{"formula": "vitreous InGaZnO4", "case": "reaction Zn-O + H2 → Zn-H + H-O of one molecule with one Zn-O bond, at one 1.97 Å bond picked for a low transition state, with the attacked Zn bonded to 4 O, and the leaving O to 2 Zn and 2 In at angles of 84°, 113° and 166° to the bond, with the molecule beside it, before it reacts", "xc": "r2SCAN+rVV10", "remark": "a learned potential made the glass", "Bader charge of the attacked Zn [e]": 1.28, "Bader charge of the leaving O [e]": -1.28, "Bader charge of the molecule's attacking H [e]": -0.01, "Bader charge of the transferred H [e]": -0.01}